Calculated properties

Task: estimate the r2SCAN result for the perfect 0° (screw) dislocation in ZnTe (F-43m) (Burgers vector 1/2⟨110⟩, line along ⟨110⟩, core structure: shuffle set, in the middle of a six-membered ring, dipole array with cores 21 Å apart) (remark: this method missed its lab check).
Answer: ΔE_core per unit dislocation length, referenced to the core configuration most stable in r2SCAN 0.010 eV/Å

Task: estimate the transition-state theory on rev-vdW-DF2//r2SCAN+rVV10 result for the reaction iPrOH → OiPr* + H* (by O-H scission, opening one of the surface's Si-O bonds; iPrOH = isopropanol) on amorphous SiO2 with 4.1 OH per nm² (1.45 nm² cell, gas at 10 Pa) (remark: this method missed its lab check on sticking probabilities; a higher saddle may lie on the way; a lower path may exist; one patch of a glass that a learned potential made; the product can fall back, so it assumes a further step that takes 1 s; the slab has a lower form; with estimated vibrations).
Answer: log10 of net reaction events per site per second at 150 °C, disregarding competing reactions -4.5, log10 of net reaction events per site per second at 250 °C, disregarding competing reactions -5.9, log10 of net reaction events per site per second at 350 °C, disregarding competing reactions -7.1 and log10 of net reaction events per site per second at 450 °C, disregarding competing reactions -7.9